Compound	Case	Theory	Remark	Stable charge across the gap of Si0.25Ge0.75 [e]
a regular Si-Si bond near the interface of SiO2 on relaxed Si0.25Ge0.75(001)	1.3 Å into the Si0.25Ge0.75 from interface 2, at a site bonded to 1 Ge + 2 O + 1 Si	DFT (r2SCAN)	one site in one model; shallow levels aren't counted	0.00